Computed values

* PrSF(001)/NdSF(001): r2SCAN+rVV10 work of separation 1.48 J/m², shortest distance across 2.93 Å, interface dipole -0.112 eV
* Re₄Ta₃Zr (Im3̄m), substrate: Cu(111): DFT (r2SCAN) strain at the best simple match to Cu(111) 21.2 %, smallest cell that fits Cu(111) within 2% 72 Å²